Task: estimate the DFT-PBEsol result for Pd₄Cr (110) (space group I4/m) (t_film = 4.3 Å) (remark: not the ground state).
Answer: total magnetic moment per atom 0.68 μB per atom

Task: estimate the PET-OMat-S (machine-learned potential) result for Ag9Cu (space group P2/m).
Answer: bulk modulus 89 GPa

Task: estimate the hybrid DFT (HSE06) result for Sb_Zn in BiZnAg (space group C2/m) (substituted fraction x = 1/8).
Answer: DOS near EF (about ±0.4 eV) 0.234 states/eV per atom

Task: estimate the DFT-PBEsol result for Mn substituting for Mg in MgSc2Au (space group P4/mmm) (1 in 8).
Answer: DOS near EF (about ±0.4 eV) 0.737 states/eV per atom